{"formula": "Cu3AsSe4", "sg": "P-43m", "xc": "LDA", "remark": "without LO-TO splitting", "top zone-centre optical mode [cm⁻¹]": 230}
{"formula": "HgBe3Se4", "sg": "P-43m", "xc": "PBEsol", "remark": "without LO-TO splitting", "top zone-centre optical mode [cm⁻¹]": 516}
{"formula": "In2Al2NAs3", "sg": "Cm", "xc": "PBEsol", "remark": "without LO-TO splitting", "top zone-centre optical mode [cm⁻¹]": 466}
{"formula": "Sc4SbGaN2", "sg": "P-6m2", "xc": "PBEsol", "remark": "without LO-TO splitting", "top zone-centre optical mode [cm⁻¹]": 475}
{"formula": "Ti2Au2Cu2InAl", "sg": "P-4m2", "xc": "PBEsol", "remark": "without LO-TO splitting", "top zone-centre optical mode [cm⁻¹]": 282}
{"formula": "C15 ZrCr2", "sg": "Fd-3m", "xc": "r2SCAN", "remark": "without LO-TO splitting", "top zone-centre optical mode [cm⁻¹]": 330}
{"formula": "YCoAl2", "sg": "Cmcm", "xc": "r2SCAN", "remark": "without LO-TO splitting", "top zone-centre optical mode [cm⁻¹]": 354}
{"formula": "Li3UO4", "sg": "I4/mmm", "case": "under uniaxial strain of +3% in the [100] direction", "xc": "PBEsol+U", "remark": "doubtful; without LO-TO splitting", "top zone-centre optical mode [cm⁻¹]": 607}